{"compound": "interstitial N in the subsurface of Al-terminated NiAl(100)", "system": "the most weakly bound atom of an adsorbed layer of 10.6 N atoms/nm² (7 per cell), with the others left on the surface, most stable site 2.15 to 4.3 Å deep", "method": "rev-vdW-DF2", "N height above the topmost atoms of the clean surface [Å]": -2.61, "N–Ni nearest-neighbour distance [Å]": 1.95, "N–Al nearest-neighbour distance [Å]": 1.96, "distance from N to its nearest N neighbor in the adlayer [Å]": 4.28, "q_Bader(N) [e]": -2.16}